Simulation summary

We ran r2SCAN on FeAuSn2 in P-3m1, trigonal and found that its Fe-site field-gradient asymmetry parameter is 0.07, its principal component of the electric field gradient at the gold site is -21.7 ×10²¹ V/m², its Au-site field-gradient asymmetry parameter is 0.10, its magnitude of the Au quadrupole coupling constant is 287 MHz and its highest Au NQR frequency is 144 MHz.
When FeAl2Si2 in C2/m, monoclinic is calculated with r2SCAN, the principal component of the electric field gradient at the iron site is 2.10 ×10²¹ V/m² and the Fe-site field-gradient asymmetry parameter is 0.94.
When BiTeBr on BiTeI is calculated with r2SCAN+rVV10 with HSE06 band edges (remark: this method failed a lab check: barrier for holes), the Ev(BiTeI) - Ev(BiTeBr) is 0.612 eV.
When the 193Ir Mössbauer spectrum of RhIrPt2 in P4mm is calculated with r2SCAN, the ΔEQ(Ir) is -0.15 mm/s, the principal component of the electric field gradient at the iridium site is -0.97 ×10²¹ V/m² and the Ir-site field-gradient asymmetry parameter is 0.00.
When ScZrCoNi in F-43m, cubic is calculated with r2SCAN with spin–orbit coupling, the MAE per unit volume is -0.11 MJ/m³ and the magnetic anisotropy ΔE is -0.021 meV per magnetic atom.
We ran r2SCAN+rVV10 shifted to the HSE06 gap on HgGeF3 in P-1 and found that its direct optical absorption coefficient α at λ = 589 nm is 27 per μm.
When interstitial Se in Mg3SeS2 in Immm, orthorhombic (in the growth that favours it most) is calculated with r2SCAN with HSE06 band edges, the formation energy E_f of the defect with charge +1 for a Fermi level at the top of the valence band is 1.82 eV.
When Sc4FeRh3 in I4/mmm, tetragonal is calculated with r2SCAN, the plasma frequency is 3.30 eV, the RMS Fermi velocity is 4.84 ×10⁵ m/s, the ρ·λ is 23.6 ×10⁻¹⁶ Ω m², the minimum unscreened plasma frequency is 3.21 eV, the maximum Drude plasma frequency is 3.47 eV and the resistivity–mean free path product along the best axis is 22.5 ×10⁻¹⁶ Ω m².
We ran r2SCAN+rVV10 on La5GeBi2 in Pbam, orthorhombic and found that its magnitude of the Bi quadrupole coupling constant is 124 MHz and its highest Bi NQR frequency is 20.5 MHz.
We ran r2SCAN on the Mössbauer hyperfine parameters of 193Ir in Cs2Pa3IrO12 in C2/m, monoclinic and found that its ΔEQ(Ir) is -2.28 mm/s, its principal component of the electric field gradient at the iridium site is -14.8 ×10²¹ V/m² and its Ir-site field-gradient asymmetry parameter is 0.05.
We ran r2SCAN on Ba5Ga2 in Ibam, orthorhombic and found that its principal component of the electric field gradient at the gallium site is 1.13 ×10²¹ V/m², its Ga-site field-gradient asymmetry parameter is 0.37, its magnitude of the Ga quadrupole coupling constant is 4.69 MHz and its highest Ga NQR frequency is 2.40 MHz.
When LaPtSi in P213, cubic is calculated with r2SCAN, the principal component of the electric field gradient at the platinum site is 27.2 ×10²¹ V/m² and the Pt-site field-gradient asymmetry parameter is 0.00.
We ran r2SCAN with spin–orbit coupling on Mn3Ni7Ge2 in I4/mmm, tetragonal and found that its MAE per unit volume is -0.70 MJ/m³ and its magnetic anisotropy ΔE is -0.062 meV per magnetic atom.
We ran r2SCAN on stannite CuZn2InS4 and found that its polaron mass for holes is 1.1 mₑ.
We ran r2SCAN on MgPt2Au8 in C2/m, monoclinic and found that its principal component of the electric field gradient at the platinum site is 2.99 ×10²¹ V/m² and its Pt-site field-gradient asymmetry parameter is 0.77.
When Cs2Cu2F7 in C2/m, monoclinic is calculated with r2SCAN shifted to the HSE06 gap, the direct optical absorption coefficient α at λ = 589 nm is 7.6 per μm.
We ran r2SCAN with spin–orbit coupling on Ni4Rh in I4/mmm, tetragonal and found that its m_orb(Rh) for M ∥ a is 0.065 Bohr magnetons.
We ran HSE06 with spin–orbit coupling on NaBaBi in P-62m, hexagonal and found that its undoped c-axis Seebeck coefficient at 300 K is -16 uV/K.
We ran r2SCAN with HSE06 band edges on a Fe-on-Zn substitution in Zn3InGaO6 in R3m, rhombohedral (site 3a at 0 0 0.12) (remark: further charges may be stable) and found that its classical ΔEb for nonradiative electron capture at charge +2 is 0.54 eV.
We ran r2SCAN on Hf3O in R-3c, rhombohedral and found that its lowest bulk plasmon energy is 10.38 eV and its width of the photon-energy range with hyperbolic dispersion is 0.00 eV.
We ran r2SCAN on CaBeOsO5 in C2/c, monoclinic and found that its principal component of the electric field gradient at the osmium site is 10.7 ×10²¹ V/m², its Os-site field-gradient asymmetry parameter is 0.85, its magnitude of the Os quadrupole coupling constant is 222 MHz and its highest Os NQR frequency is 124 MHz.
When F on the O site in SbOF3 in P-1, triclinic (site 2i at 0.03 0.77 0.68, in equilibrium with the phases into which the crystal would decompose) is calculated with r2SCAN+rVV10 with HSE06 band edges, the formation energy ΔEf with the Fermi level at the center of the bandgap is 0.15 eV.
We ran r2SCAN on K2OsO2Cl4 in I4/mmm and found that its principal component of the electric field gradient at the osmium site is -70.9 ×10²¹ V/m² and its Os-site field-gradient asymmetry parameter is 0.00.
We ran r2SCAN on Ba6RuAg in P-31c, trigonal and found that its magnitude of the Ru quadrupole coupling constant is 1.44 MHz, its highest Ru NQR frequency is 0.431 MHz, its principal component of the electric field gradient at the silver site is -0.10 ×10²¹ V/m² and its Ag-site field-gradient asymmetry parameter is 0.00.
We ran r2SCAN with spin–orbit coupling on MnAl5 in P-62m, hexagonal and found that its orbital moment of Mn for c-axis magnetisation is 0.019 Bohr magnetons and its Mn orbital moment for magnetization along [120] is 0.017 Bohr magnetons.
When Ba3SrPt2O9 in P-3m1, trigonal is calculated with r2SCAN, the spin wave stiffness D is 460 meV Å² and the exchange stiffness A is 1.7 pJ/m.
We ran r2SCAN on YbCr4Al8 in I4/mmm and found that its Néel point is 1620 K, its Weiss temperature θW is -1310 K, its energy width of the spin-wave spectrum is 423 meV and its maximum magnon velocity is 100 km s⁻¹.
We ran DD-RSH-CAM on Nb on Sn's site in ZnSnSbAs in Cc and found that its (0/-) charge transition level above the VBM is 0.34 eV and its (0/-) charge transition level below the CBM is 0.24 eV.
We ran r2SCAN+rVV10 on NbP2S6 in P1, triclinic and found that its square root of the per-axis mean-square displacement (MSD) of Nb at 0 K is 0.041 Å, its square root of the per-axis mean-square displacement (MSD) of P at 0 K is 0.047 Å and its square root of the per-axis mean-square displacement (MSD) of S at 0 K is 0.056 Å.
We ran r2SCAN+rVV10 on Rb2HgZn2Se4 in C2/m, monoclinic and found that its principal component of the electric field gradient at the mercury site is 45.0 ×10²¹ V/m² and its Hg-site field-gradient asymmetry parameter is 0.06.
When the Bi2O2Te(103) (I4/mmm)/TiNiSn(110) (F-43m) interface is calculated with r2SCAN+rVV10 with HSE06 band edges, the Ec(Bi2O2Te) - Ec(TiNiSn) is -0.49 eV.
When Ga on Cd2SeTe(001) is calculated with r2SCAN with HSE06 band edges (remark: this method failed a lab check: a barrier's change between two contacts on one III–V crystal; this method failed a lab check: a barrier's change between two nitrides or other such compounds on Si or Ge), the n-SBH is -0.09 eV.